| Compound | Space group | Case | Theory | Remark | Result | experiment |
|---|---|---|---|---|---|---|
| BaScAgS2Se | Cmcm | - | PBEsol | doubtful | mean electronic relative permittivity 8.036; long-wavelength refractive index (mean over directions) 2.835 | - |
| chalcopyrite CuBSe₂ | - | uniaxial [001] strain of -4.5% | r2SCAN | - | lowest optical phonon at the zone centre (negative if imaginary) 70.61 cm⁻¹; mean lattice thermal conductivity at 300 K 5.402 W/(m K); lattice thermal conductivity across the c axis at 300 K 5.165 W/(m K); lattice thermal conductivity along the c axis at 300 K 5.875 W/(m K); mean lattice thermal conductivity at 300 K with a single isotope of each element 5.631 W/(m K) | - |
| Zr₄ZnInN₂ | P6̄m2 | cell parameters taken from Ti₄ZnInN₂ | r2SCAN+rVV10+SOC | - | density of states within about 0.2 eV of the Fermi level 0.355 states/eV per atom | - |
| Cs₂Al₂As₂S | C2/m | under an applied pressure of 6 GPa | r2SCAN | - | theoretical smallest direct gap 2.059 eV | - |
| Mn6AlGa2Si3 | Immm | - | MACE-MPA-0 (machine-learned potential) | - | formation energy -0.23 eV/atom | - |
| In₅PAs₃Sb | Imm2 | - | HSE06 | - | theoretical band gap 0.36 eV | - |
| BeZn₄S₃Te₂ | R3m | -1% (101̄0) biaxial strain | HSE06 | - | volume 22.0 Å³/atom | - |
| PbTe | P6₃/mmc | - | LC-ωPBE+SOC | - | theoretical band gap 3.09 eV | PbTe (Fm-3m): band gap = 0.31 eV (direct) |